Computed values

Calculations on dissociative ionization of gas-phase ZrF₂(OH)₂ by electron impact to give ZrF(OH)₂⁺ + F + 2e⁻ with r2SCAN-D4//ωB97X-D3(BJ) (remark: not checked against measurements) yield a reaction threshold energy from thermochemistry at 0 K of 13.47 eV.